Simulation summary

## hydroxylated monoclinic ZrO2(-111), with 4.5 bridging OH per nm², As atom (bonded to 3 H, and to Zr of the surface) of intact adsorbed AsH3, coverage 0.75 per nm²
r²SCAN ΔSCF on r²SCAN+rVV10 geometries results
remark: not checked against measurements
As 3d5/2 binding energy shift relative to As bonded to 3 H in gas-phase AsH$_3$: -0.95 eV
As 3d5/2 XPS shift due to initial-state effects, relative to As with 3 bonded H neighbors in AsH$_3$ vapor: 0.53 eV
screening term in ΔE$_B$(As 3d5/2) relative to As bound to 3 H in AsH$_3$(g): -1.48 eV